ωB97X-D3(BJ) run on gaseous MgH(OH)⁻, doublet, anion of: hydrido(hydroxo)magnesium finished: Mg–H interatomic distance (central atom to ligand) = 1.777 Å, Mg–O distance = 1.877 Å, H–Mg–O interatomic angle = 125 deg
ωB97X-D3(BJ) run on gaseous MgH(NHMe), name: hydrido(methylamido)magnesium finished: Mg–H interatomic distance (central atom to ligand) = 1.697 Å, Mg–N distance = 1.894 Å, H–Mg–N interatomic angle = 180 deg
ωB97X-D3(BJ) run on gaseous MgH(OiPr), name: hydrido(isopropoxo)magnesium finished: Mg–H interatomic distance (central atom to ligand) = 1.691 Å, Mg–O distance = 1.768 Å, H–Mg–O interatomic angle = 179 deg